First-principles data

| Formula | Space group | Case | Theory | Remark | Result |
|---|---|---|---|---|---|
| InGa2P3 | I-4m2 | -2.4% biaxial strain in the (001) plane | DFT-PBEsol | - | calculated band gap 1.2 eV |
| SrGaN | P4/nmm, No. 129 | - | DFT-r2SCAN | without LO-TO splitting | highest zone-center phonon frequency 702 cm⁻¹ |